First-principles data

DD-PBE0 on HSE06 geometries run on rutile GeO₂, palladium-for-germanium substitution, charge -1, spin 1/2, about C2h symmetry, nucleus: Pd with 6 O at 1.97 to 2.08 Å, part of the defect and with the most spin (remark: transition-metal guests' couplings missed their lab check; the orbital term is left out, and may be large) finished: Pd-105 anisotropic hf coupling b (A_parallel = a_iso + 2b) = -41.8 MHz